Simulation summary

Calculations on a full inhibitor layer of 1,2,4-triazole (bound by triazole → C2H2N3* + ½ H2) on clean Cu(111) (1.48 nm² periodic slab, molecular surface concentration 5.4 nm⁻²) with RPBE//r²SCAN+rVV10 (remark: r2SCAN+rVV10 missed its lab check on layers' densities and losses) yield a mean ΔE_rxn per molecule of 0.48 eV and a ΔE_rxn for re-adsorbing the most weakly bound molecule of 1.81 eV. Calculations on a full inhibitor layer of butyl(dimethylamino)dimethylsilane (bound by SiMe2(nBu)(NMe2) → SiC8H20N* + ½ H2) on clean W(110) (1.48 nm² periodic slab, molecular surface concentration 2.0 nm⁻²) with optB88-vdW//r²SCAN+rVV10 (remark: r2SCAN+rVV10 missed its lab check on layers' densities and losses) yield a mean ΔE_rxn per molecule of -1.34 eV and a ΔE_rxn for re-adsorbing the most weakly bound molecule of -0.86 eV. With r²SCAN+rVV10, we obtain for a full inhibitor layer of benzenethiol (bound by PhSH + OH* → C6H5S* + H2O) on amorphous Al₂O₃ surface bearing 7.2 OH groups per nm² (1.11 nm² periodic slab, molecular surface concentration 2.7 nm⁻²) (remark: this method missed its lab check on layers' densities and losses; one patch of a glass that a learned potential made; the full layer is unfavourable at 200 °C and 100 Pa; the slab has a lower form) a mean ΔE_rxn per molecule of 0.03 eV and a ΔE_rxn for re-adsorbing the most weakly bound molecule of 0.30 eV. Calculations on a full inhibitor layer of 3-hexyne (bound by hexyne + H* → C6H11*) on amorphous HfO2 with 6.7 OH per nm² (1.19 nm² cell, 2.5 molecules per nm²) with rev-vdW-DF2//r²SCAN+rVV10 (remark: r2SCAN+rVV10 missed its lab check on layers' densities and losses; one patch of a glass that a learned potential made; this layer may not form) yield a mean ΔE_rxn per molecule of -1.67 eV and a ΔE_rxn for re-adsorbing the most weakly bound molecule of -1.58 eV. With HSE06-D3(BJ)//r²SCAN+rVV10, we obtain for a full inhibitor layer of p-toluidine (bound by toluidine + OH* → C7H8N* + H2O) on amorphous SiO2 with 4.1 OH per nm² (1.45 nm² cell, 3.4 molecules per nm²) (remark: r2SCAN+rVV10 missed its lab check on layers' densities and losses; one patch of a glass that a learned potential made; the full layer is unfavourable at 200 °C and 100 Pa; the slab has a lower form; this layer may not form) a mean ΔE_rxn per molecule of -0.01 eV and a ΔE_rxn for re-adsorbing the most weakly bound molecule of -0.08 eV. Calculations on a full inhibitor layer of phenol (bound by phenol → C6H5O* + H*, opening a bond of the surface) on amorphous Si3N4 with 4.3 NH2 and 4.3 NH per nm² (1.16 nm² cell, 1.7 molecules per nm²) with HSE06-D3(BJ)//r²SCAN+rVV10 (remark: r2SCAN+rVV10 missed its lab check on layers' densities and losses; one patch of a glass that a learned potential made; sensitive to the site; the slab has a lower form) yield a mean ΔE_rxn per molecule of -1.85 eV and a ΔE_rxn for re-adsorbing the most weakly bound molecule of -1.81 eV. Calculations on a full inhibitor layer of 1,3-diisopropylimidazol-2-ylidene (bound by IiPr → C9H15N2* + ½ H2) on clean Mo(110) (1.54 nm² periodic slab, molecular surface concentration 2.0 nm⁻²) with RPBE//r²SCAN+rVV10 (remark: r2SCAN+rVV10 missed its lab check on layers' densities and losses) yield a mean ΔE_rxn per molecule of 0.14 eV and a ΔE_rxn for re-adsorbing the most weakly bound molecule of 0.98 eV. With optB88-vdW//r²SCAN+rVV10, we obtain for a full inhibitor layer of (dimethylamino)trimethylsilane (bound by SiMe3(NMe2) → SiC5H14N* + ½ H2) on clean TiN(100) (1.78 nm² periodic slab, molecular surface concentration 2.2 nm⁻²) (remark: r2SCAN+rVV10 missed its lab check on layers' densities and losses; its electronic state is in doubt; this layer may not form) a mean ΔE_rxn per molecule of -0.93 eV and a ΔE_rxn for re-adsorbing the most weakly bound molecule of -0.97 eV. With r²SCAN+rVV10, we obtain for a full inhibitor layer of benzenethiol (bound by PhSH → C6H5* + S* + ½ H2) on clean Ru(0001) (1.57 nm² periodic slab, molecular surface concentration 1.9 nm⁻²) (remark: this method missed its lab check on layers' densities and losses; the first product reacted further; this form may be reached only by further steps) a mean ΔE_rxn per molecule of -4.87 eV and a ΔE_rxn for re-adsorbing the most weakly bound molecule of -4.58 eV. Calculations on a full inhibitor layer of acetic acid (bound by AcOH + OH* → C2H3O2* + H2O) on hydroxylated m-ZrO₂(1̄11) with 4.5 × 10¹⁴ bridging OH/cm² (1.33 nm² periodic slab, molecular surface concentration 4.5 nm⁻²) with r²SCAN+rVV10 (remark: this method missed its lab check on layers' densities and losses) yield a mean ΔE_rxn per molecule of -0.83 eV and a ΔE_rxn for re-adsorbing the most weakly bound molecule of -0.29 eV.